Calculated properties

Calculations on BaPdWO6 [P312] with r2SCAN meta-GGA yield a density of states effective mass for electrons of 6.3 mₑ, a 300 K effective density of conduction-band states N$_C$ of 4e+20 cm⁻³, an energy separation between the two lowest conduction bands of 0.29 eV, a m$_h$* of 1.7 mₑ, a hole density-of-states effective mass of 2.7 mₑ and a valence-band effective DOS at room temperature of 1.1e+20 cm⁻³.